Computed values

SCAN+rVV10 gives Si-site Fe (Fe_Si) in wurtz-stannite Cu2HgSiSe4 (1 out of 4) a theoretical HOMO-LUMO energy gap ΔEHL of 0.000 eV. r2SCAN meta-GGA predicts that a sheet of trigonal Mn2Ga2Se5 [P-3m1, trigonal] (thickness 1 layer) (remark: not the ground state; doubtful: so small a gap may close between the k-points) has a theoretical VBM–CBM gap of 0.03 eV. MACE-MPA-0 (machine-learned potential) gives Te-site Sb (Sb_Te) (site 2 of 2) in monoclinic ordered AgGaSe0.5Te1.5 [C2, monoclinic] (1 out of 12) a ΔE_sub of 0.82 eV. HSE06 hybrid DFT predicts that the (110) facet of tetragonal Fe5Pt2Pd2Ni [P4mm, tetragonal] (3.7 Å thick layer) has a theoretical VBM–CBM gap of 0.00 eV. r2SCAN meta-GGA gives monoclinic W2CoRuCu3Ni [C2/m, monoclinic] a calculated density of 12.71 g/cm³, an average nearest-neighbor distance of 2.554 Å, an a-axis length of 7.374 Å, a unit-cell edge length b of 7.068 Å, a lattice constant c of 5.358 Å and a conventional unit cell angle β of 133.4 degrees. r2SCAN+D3(BJ) gives the (11-20) surface of Mg5Zn [P-6m2] (6.3 Å film) a theoretical VBM–CBM gap of 0.00 eV. HSEsol gives Pt-site Pb (Pb_Pt) in A15 V3Pt (1 out of 8) a density of electronic states g(E) within roughly 0.4 eV on either side of the Fermi level of 0.701 states/eV per atom. r2SCAN+D3(BJ) gives N-site F (F_N) (next to 3 Hf, 2 Ti and 1 Zr) in triclinic ordered Hf1.25Zr0.25Ti0.5N [P1, triclinic] (1 out of 12) a ΔE_sub of 0.66 eV. HSE06 hybrid DFT gives Al-site Hg (Hg_Al) (site 3 of 4) in monoclinic Ga4Al4N7As [Cm, monoclinic] (12.5% Hg doping) a density of electronic states g(E) within roughly 0.4 eV on either side of the Fermi level of 0.015 states/eV per atom. B1WC gives a neutral Au-on-Cs antisite in CsK3Au2Sb2 [Pm] (32-atom cell) a theoretical maximum bandgap in the neighbourhood of the Fermi energy of 1.561 eV and a theoretical HOMO-LUMO energy gap ΔEHL of 1.561 eV. HSE12s gives a neutral H interstitial in Zr2RuGe2 [P4/mbm] (30-atom cell) a density of electronic states g(E) within roughly 0.4 eV on either side of the Fermi level of 0.231 states/eV per atom. DFT-LDA predicts that orthorhombic La4GeTe3 [Cmmm, orthorhombic] has a density of electronic states g(E) within roughly 0.4 eV on either side of the Fermi level of 0.421 states/eV per atom. DFT-LDA gives orthorhombic PdNi2B [Cmcm, orthorhombic] a density of electronic states g(E) within roughly 0.2 eV on either side of the Fermi level of 0.625 states/eV per atom. rev-vdW-DF2 predicts that a sheet of monoclinic NbSnS2Se2 [C2/m, monoclinic] (thickness 1 layer) has a formation energy of -0.58 eV per atom. rev-vdW-DF2 predicts that tetragonal Ta4AlGe [I422, tetragonal] (remark: doubtful: it includes the strain energy of another functional's geometry) has a formation energy of -0.21 eV per atom. r2SCAN+D3(BJ)-ATM predicts that Ru substituting for Nb in ilmenite-type LiNbO3 [R-3] (1 in 8) has a total magnetic moment per cell of 3 μB and a largest local spin magnetic moment μ_spin of 1.659 μB.